Computed values

According to DFT-r2SCAN, La2Co3IrSi4 (P-4m2) has a Drude plasma frequency of 3.27 eV, an rms Fermi velocity ⟨v_F²⟩^(1/2) of 3.92 ×10⁵ m/s, an electrical resistivity times electron MFP of 19.2 ×10⁻¹⁶ Ω m², a plasma frequency along the direction where it is lowest of 2.75 eV, a Drude plasma energy (maximum over directions) of 4.11 eV and an electrical resistivity times electron mean free path (ρ·λ) for transport along the best axis of 12.9 ×10⁻¹⁶ Ω m².
At the DFT-r2SCAN level, Cu2Gd2O2TeSe (P4mm, No. 99) shows a heat of formation of -2.06 eV atom⁻¹.